{"compound": "Al diffusion along the Σ5 (001) twist grain boundary in fcc Cu", "method": "PBEsol", "remark": "the same calculation in r2SCAN missed its lab check; may depend on the cell's width", "segregation energy relative to the most stable site in bulk Cu (negative = favourable) [eV]": -0.13}